| crystal | case | theory | remark | result |
|---|---|---|---|---|
| NH2/NH-terminated amorphous Si3N4 (4.3 NH2/nm², 4.3 NH/nm²) | reaction [C11H19O2]* + HfCp(NMe2)3 → NMe2* + [C11H19O2]Hf(C5H5)(NMe2)2 (HfCp(NMe2)3 = (cyclopentadienyl)tris(dimethylamido)hafnium) at a full inhibitor layer of 2,2,6,6-tetramethyl-3,5-heptanedione (enol) (bound by Hthd + NH2* → C11H19O2* + NH3; 1.7 per nm²), 1.16 nm² cell | rev-vdW-DF2//r2SCAN+rVV10 | not checked against measurements; from a constrained structure, not a true saddle; its edge-sharing tetrahedra may be unusually reactive; one patch of a glass that a learned potential made; the slab has a lower form | apparent activation energy relative to the separated reactants 7.04 eV; barrier height measured from the adsorbed state 7.71 eV |
| amorphous SiO2 network | reaction Si-O + HCl → Si-Cl + H-O of one molecule with one Si-O bond, at one 1.61 Å bond picked as typical, with the attacked Si bonded to 4 O, and the leaving O to 2 Si at an angle of 158° to the bond | PBE0-D3(BJ) on r2SCAN+rVV10 geometries | barely checked against measurements; a learned potential made the glass; probably about 0.2 eV too low, to judge by coupled cluster on molecules | energy of the transition state with respect to the separated reactants (free molecule and glass) 1.52 eV; E_a (from the molecule's lowest state next to the bond) 1.46 eV |
| clean Ru(0001) | reaction [C2H5O]* + Ru(chd)(CO)3 → [C2H5O]Ru(chd)(CO)2* + CO (Ru(chd)(CO)3 = tricarbonyl(1,3-cyclohexadiene)ruthenium) at a full inhibitor layer of ethanol (bound by EtOH → C2H5O* + ½ H2; 5.7 per nm²), less one molecule per cell,, 1.57 nm² cell | rev-vdW-DF2//r2SCAN+rVV10 | not checked against measurements; from a constrained structure, not a true saddle; the top may be a constrained point on the way into the layer | apparent activation energy relative to the separated reactants 0.57 eV |
| clean W(110) | reaction SiH2I2 → SiH2I* + I* at a full inhibitor layer of butanethiol (bound by BuSH → C4H9* + S* + ½ H2; 2.7 per nm²), 1.48 nm² cell | optB88-vdW//r2SCAN+rVV10 | not checked against measurements; the inhibitors move aside, over an unknown barrier; the top may be a constrained point on the way into the layer | apparent activation energy relative to the separated reactants 0.39 eV |
| clean Mo(110) | reaction [C5H7O2]* + Mo(cht)(CO)3 → [C5H7O2]Mo(cht)(CO)2* + CO (Mo(cht)(CO)3 = tricarbonyl(cycloheptatriene)molybdenum) at a full inhibitor layer of acetylacetone (enol) (bound by Hacac → C5H7O2* + ½ H2; 3.3 per nm²), 1.54 nm² cell | optB88-vdW//r2SCAN+rVV10 | not checked against measurements; an unconfirmed saddle | apparent activation energy relative to the separated reactants 1.34 eV; barrier height measured from the adsorbed state 2.15 eV |
| amorphous HfO2 film surface with an areal OH density of 6.7/nm² | reaction O-[C4H12NSi]* + HfI4 → O-HfI3* + [C4H12NSi]I at a full inhibitor layer of bis(dimethylamino)dimethylsilane (bound by SiMe2(NMe2)2 + H* → SiC4H12N* + C2H7N; 1.7 per nm²), less one molecule per cell,, 1.19 nm² cell | r2SCAN+rVV10 | not checked against measurements; one patch of a glass that a learned potential made | apparent activation energy relative to the separated reactants 0.16 eV; barrier height measured from the adsorbed state 1.48 eV; reaction energy to the adsorbed products, relative to the separated reactants -0.78 eV; overall reaction energy, separated reactants to separated products 0.13 eV |
| amorphous Al2O3 film surface with an areal OH density of 7.2/nm² | reaction [C6H4N3]* + Mo(CO)6 → [C6H4N3]Mo(CO)5* + CO at a full inhibitor layer of benzotriazole (bound by benzotriazole + OH* → C6H4N3* + H2O; 3.6 per nm²), 1.11 nm² cell | r2SCAN+rVV10 | not checked against measurements; one patch of a glass that a learned potential made; the slab has a lower form | apparent activation energy relative to the separated reactants 1.13 eV; barrier height measured from the adsorbed state 1.73 eV; reaction energy to the adsorbed products, relative to the separated reactants 0.24 eV; overall reaction energy, separated reactants to separated products 0.43 eV |